DFT results

Crystal & Symmetry & Functional & Hole effective mass in the ab plane [m0] & Hole eff. mass (c direction) [m0] \\
\hline
trigonal AsCl6HgK & P312 & r2SCAN+rVV10 & 9.6 & 2.7 \\
tetragonal CrNbO4 & I4_1md & r2SCAN+U & 6.3 & 7.9 \\